| Formula | Symmetry | Method | Result |
|---|---|---|---|
| monoclinic C7H7NO6Zn | C2/c | r²SCAN+rVV10 | distance between the nearest hydrogen and oxygen atoms 0.98 Å; distance between the nearest hydrogen and carbon atoms 1.08 Å; distance between the nearest carbon and oxygen atoms 1.25 Å; distance between the nearest nitrogen and carbon atoms 1.34 Å; nearest-neighbour C–C distance 1.39 Å; distance between the nearest zinc and oxygen atoms 2.03 Å |
| orthorhombic RbLiPuTe3 | Cmcm | r²SCAN+rVV10 | distance between the nearest lithium and tellurium atoms 2.73 Å; distance between the nearest plutonium and tellurium atoms 3.06 Å; distance between the nearest rubidium and tellurium atoms 3.64 Å |
| monoclinic CsFeH3CP2O10 | P21/c | r²SCAN+U+rVV10 | distance between the nearest hydrogen and oxygen atoms 0.99 Å; distance between the nearest carbon and oxygen atoms 1.25 Å; distance between the nearest phosphorus and oxygen atoms 1.51 Å; distance between the nearest iron and oxygen atoms 1.94 Å; distance between the nearest cesium and oxygen atoms 3.03 Å |
| Ba4SrAl6 | P-6m2 | DFT (r2SCAN) | nearest-neighbour Al–Al distance 2.71 Å; distance between the nearest barium and aluminum atoms 3.50 Å; distance between the nearest strontium and aluminum atoms 3.50 Å |
| Zn2SnGeN4 | Pmn21 | DFT (r2SCAN) | distance between the nearest germanium and nitrogen atoms 1.86 Å; distance between the nearest zinc and nitrogen atoms 2.03 Å; distance between the nearest tin and nitrogen atoms 2.06 Å |
| cubic Ba2HfIrO6 | Fm-3m | DFT (r2SCAN) | distance between the nearest iridium and oxygen atoms 2.02 Å; distance between the nearest hafnium and oxygen atoms 2.07 Å; distance between the nearest barium and oxygen atoms 2.89 Å |
| CoSn4 | P4/mmm | DFT (r2SCAN) | distance between the nearest cobalt and tin atoms 2.68 Å |
| monoclinic AuRhS2 | P2/c | DFT (r2SCAN) | distance between the nearest gold and sulfur atoms 2.33 Å; distance between the nearest rhodium and sulfur atoms 2.33 Å |
| La2Pt4Ga5 | Fmmm | DFT (r2SCAN) | distance between the nearest platinum and gallium atoms 2.51 Å; distance between the nearest lanthanum and platinum atoms 3.16 Å |
| tetragonal Pu2Pt2Sn | P4/mbm | DFT (r2SCAN) | nearest-neighbour Pt–Pt distance 2.82 Å; distance between the nearest plutonium and platinum atoms 2.86 Å; distance between the nearest platinum and tin atoms 3.05 Å |
| rhombohedral La3Pd7B2 | R-3m | DFT (r2SCAN) | distance between the nearest palladium and boron atoms 2.17 Å; nearest-neighbour Pd–Pd distance 2.79 Å; distance between the nearest lanthanum and palladium atoms 3.17 Å |
| monoclinic TlCoPuS3 | P21/m | DFT (r2SCAN) | distance between the nearest cobalt and sulfur atoms 2.28 Å; distance between the nearest plutonium and sulfur atoms 2.72 Å; distance between the nearest thallium and sulfur atoms 3.19 Å |
| rhombohedral Ca2Zn12Ga5 | R-3m | DFT (r2SCAN) | nearest-neighbour Ga–Ga distance 2.50 Å; nearest-neighbour Zn–Zn distance 2.56 Å; distance between the nearest zinc and gallium atoms 2.59 Å; distance between the nearest calcium and gallium atoms 3.05 Å |
| trigonal TlHgScCl6 | P-31c | r²SCAN+rVV10 | distance between the nearest scandium and chlorine atoms 2.50 Å; distance between the nearest mercury and chlorine atoms 2.67 Å; distance between the nearest thallium and chlorine atoms 3.14 Å |
| monoclinic CrBr2 | C2/m | r²SCAN+U+rVV10 | distance between the nearest chromium and bromine atoms 2.55 Å |
| BaAu2Sn2 | P4/nmm | DFT (r2SCAN) | distance between the nearest gold and tin atoms 2.76 Å; distance between the nearest barium and gold atoms 3.64 Å |